Simulation summary

When ZnEt2 adsorbed on bare amorphous HfO2 (coverage 0.84 per nm², reacted: split into ZnC2H5 (on O) and C2H5 (on Hf), 1 Zn-C bond opened) is calculated with rev-vdW-DF2//r²SCAN+rVV10 (remark: not checked against measurements; one small patch, and a learned potential made the glass; other products may be lower), the energy change on reactive adsorption of the gas-phase molecule (negative if exothermic) is -1.73 eV.